Calculated properties

With PET-MAD-S 1.6 (machine-learned potential), we obtain for NbTa<sub>2</sub>N<sub>3</sub> (space group P6<sub>3</sub>/mmc) a shear modulus (Hill average) of 220.5 GPa, a Young's modulus (Hill average) of 524.4 GPa, an elastic constant C11 of 505.0 GPa, an elastic constant C12 of 143.6 GPa, an elastic constant C13 of 161.7 GPa and an elastic constant C33 of 593.0 GPa.

With MACE-MPA-0 (machine-learned potential), we obtain for FeTi<sub>3</sub> (space group Immm) a shear modulus (Hill average) of 58.39 GPa, a Young's modulus (Hill average) of 155.5 GPa, a Poisson's ratio (Hill average) of 0.332, a longitudinal speed of sound in a polycrystal of 6.439 km/s, a transverse speed of sound in a polycrystal of 3.231 km/s and an elastic Debye temperature of 439.4 K.

Calculations on Au<sub>2</sub>PdTi (space group Pmmn) with MACE-MPA-0 (machine-learned potential) yield a shear modulus (Hill average) of 52.65 GPa, a Young's modulus (Hill average) of 142.6 GPa, a Poisson's ratio (Hill average) of 0.354, a longitudinal speed of sound in a polycrystal of 4.109 km/s, a transverse speed of sound in a polycrystal of 1.954 km/s and an elastic Debye temperature of 257.0 K.

With PET-OMAD-S (machine-learned potential), we obtain for Al<sub>6</sub>PAs<sub>4</sub>Sb (space group Pmm2) a shear modulus (Hill average) of 34.83 GPa, a Young's modulus (Hill average) of 88.90 GPa, a Poisson's ratio (Hill average) of 0.276, a Vickers hardness (empirical estimate) of 5.259 GPa, a longitudinal speed of sound in a polycrystal of 5.569 km/s and a transverse speed of sound in a polycrystal of 3.096 km/s.

With PET-OMAD-S (machine-learned potential), we obtain for CaNa<sub>2</sub>GeCl<sub>6</sub> (space group R3) a shear modulus (Hill average) of 9.95 GPa, a Young's modulus (Hill average) of 26.67 GPa, an elastic constant C11 of 39.60 GPa, an elastic constant C12 of 22.16 GPa, an elastic constant C13 of 22.53 GPa and an elastic constant C33 of 36.97 GPa.

With SevenNet-0 (machine-learned potential), we obtain for AuCs<sub>2</sub>Br (space group R-3m) a shear modulus (Hill average) of 2.05 GPa, a Young's modulus (Hill average) of 5.72 GPa, an elastic constant C11 of 13.49 GPa, an elastic constant C12 of 7.35 GPa, an elastic constant C13 of 8.73 GPa and an elastic constant C33 of 8.64 GPa.

Calculations on PtSrBaGe (space group R3m) with MACE-MPA-0 (machine-learned potential) yield a shear modulus (Hill average) of 7.71 GPa, a Young's modulus (Hill average) of 19.22 GPa, an elastic constant C11 of 43.94 GPa, an elastic constant C12 of 11.74 GPa, an elastic constant C13 of 2.08 GPa and an elastic constant C33 of 14.37 GPa.

Calculations on Cu<sub>2</sub>SrSiS<sub>4</sub> (space group I-42m) with DFT (PBEsol) yield a shear modulus (Hill average) of 21.71 GPa, a Young's modulus (Hill average) of 58.68 GPa, an elastic constant C11 of 118.3 GPa, an elastic constant C12 of 77.90 GPa and an elastic constant C13 of 58.39 GPa.

With MACE-MPA-0 (machine-learned potential), we obtain for Ta<sub>2</sub>AlLuO<sub>8</sub> (space group P2/m) a shear modulus (Hill average) of 96.95 GPa, a Young's modulus (Hill average) of 249.9 GPa, a Poisson's ratio (Hill average) of 0.289, a longitudinal speed of sound in a polycrystal of 6.315 km/s, a transverse speed of sound in a polycrystal of 3.442 km/s and an elastic Debye temperature of 503.5 K.

With DFT (PBEsol), we obtain for AlGa3GeAs2Se (space group Cm) a shear modulus (Hill average) of 36.52 GPa, a Young's modulus (Hill average) of 91.91 GPa, a highest zone-centre vibration of the computed cell of 365.8 cm⁻¹, an energy of mixing from Ga4GeAs2Se and Al4GeAs2Se in the I-42m structure of 1.024 meV/atom, a Poisson's ratio (Hill average) of 0.258 and a longitudinal speed of sound in a polycrystal of 4.824 km/s.

Calculations on Mg2Cd3S4Te (space group R3m) with MACE-MPA-0 (machine-learned potential) yield a shear modulus (Hill average) of 14.79 GPa, a Young's modulus (Hill average) of 40.10 GPa, an elastic constant C11 of 66.91 GPa, an elastic constant C12 of 38.18 GPa, an elastic constant C13 of 31.45 GPa and an elastic constant C33 of 79.37 GPa.

With rVV10, we obtain for PtZr<sub>2</sub>S<sub>2</sub>Se<sub>4</sub> (space group P3m1) a shear modulus (Hill average) of 25.52 GPa, a Young's modulus (Hill average) of 63.12 GPa, an elastic constant C11 of 124.9 GPa, an elastic constant C12 of 30.71 GPa, an elastic constant C13 of 15.78 GPa and an elastic constant C33 of 41.04 GPa.